Simulation summary

- C4H11NO6P2 (space group P-1): r2SCAN+rVV10 mean Bader charge on carbon atoms -0.16 e, mean Bader charge on hydrogen atoms 0.31 e, mean Bader charge on phosphorus atoms 3.66 e, mean Bader charge on oxygen atoms -1.50 e, mean Bader charge on nitrogen atoms -1.10 e
- C13H13OP (space group Pc): r2SCAN+rVV10 mean Bader charge on carbon atoms -0.14 e, mean Bader charge on hydrogen atoms 0.02 e, mean Bader charge on phosphorus atoms 3.15 e, mean Bader charge on oxygen atoms -1.52 e
- La3Pt4Al7 (space group C2/m): r2SCAN mean Bader charge on lanthanum atoms 1.47 e, mean Bader charge on platinum atoms -3.13 e, mean Bader charge on aluminum atoms 1.16 e
- AuZn8Ga2 (space group C2/m): r2SCAN mean Bader charge on gold atoms -1.01 e, mean Bader charge on zinc atoms 0.16 e, mean Bader charge on gallium atoms -0.12 e
- Ca2Mn9O13 (space group P-1): r2SCAN+U mean Bader charge on calcium atoms 1.57 e, mean Bader charge on manganese atoms 1.62 e, mean Bader charge on oxygen atoms -1.36 e
- RaMn2Cm2O7 (space group I4/mmm): r2SCAN+U mean Bader charge on radium atoms 1.60 e, mean Bader charge on manganese atoms 1.77 e, mean net Bader charge per curium atom 2.09 e, mean Bader charge on oxygen atoms -1.33 e
- CaYPd2Ga2 (space group P-3m1): r2SCAN mean Bader charge on calcium atoms 1.42 e, mean Bader charge on yttrium atoms 1.72 e, mean Bader charge on palladium atoms -1.29 e, mean Bader charge on gallium atoms -0.28 e
- Cs4SnS4 (space group P4_2/nmc): r2SCAN+rVV10 mean Bader charge on cesium atoms 0.80 e, mean Bader charge on tin atoms 1.54 e, mean Bader charge on sulfur atoms -1.19 e
- Hf2CTe (space group P6_3/mmc): r2SCAN mean Bader charge on hafnium atoms 1.72 e, mean Bader charge on carbon atoms -2.28 e, mean Bader charge on tellurium atoms -1.17 e
- Sc8FeSn2 (space group Immm): r2SCAN mean Bader charge on scandium atoms 1.09 e, mean Bader charge on iron atoms -3.47 e, mean Bader charge on tin atoms -2.61 e
- SrMg2Zn2Si2 (space group R-3m): r2SCAN mean Bader charge on strontium atoms 1.34 e, mean Bader charge on magnesium atoms 1.53 e, mean Bader charge on zinc atoms -0.48 e, mean Bader charge on silicon atoms -1.72 e
- Ca2UMoO6 (space group R3): r2SCAN+U mean Bader charge on calcium atoms 1.59 e, mean Bader charge on uranium atoms 2.75 e, mean Bader charge on molybdenum atoms 1.99 e, mean Bader charge on oxygen atoms -1.32 e
- La3RhCu2In3 (space group P-62m): r2SCAN mean Bader charge on lanthanum atoms 1.32 e, mean Bader charge on rhodium atoms -1.20 e, mean Bader charge on copper atoms -0.95 e, mean Bader charge on indium atoms -0.28 e
- Na2PTe3 (space group C2/m): r2SCAN+rVV10 mean Bader charge on sodium atoms 0.84 e, mean Bader charge on phosphorus atoms -0.13 e, mean Bader charge on tellurium atoms -0.52 e
- K2Pb(OH)6 (potassium hexahydroxyplumbate) (space group R-3): r2SCAN mean Bader charge on potassium atoms 0.87 e, mean Bader charge on lead atoms 2.17 e, mean Bader charge on oxygen atoms -1.24 e, mean Bader charge on hydrogen atoms 0.59 e
- LaCu4Au8 (space group I4/mmm): r2SCAN mean Bader charge on lanthanum atoms 1.78 e, mean Bader charge on copper atoms 0.29 e, mean Bader charge on gold atoms -0.37 e